Calculated properties

Q: What does r2SCAN give for Na2PaNpN4 (P2/m)?
A: The distance between the nearest neptunium and nitrogen atoms is 2.14 angstrom, the distance between the nearest protactinium and nitrogen atoms is 2.19 angstrom and the distance between the nearest sodium and nitrogen atoms is 2.66 angstrom.